Crystal & Symmetry & Functional & Computed minimum direct band gap [eV] & D$_{calc}$ [g/cc] & Formation energy with respect to competing phases [meV atom⁻¹] \\
\hline
SrZn$_2$As$_2$ & P$\bar{3}$m1 & DFT-HSE06 & 1.10 & 5.40 & -96 \\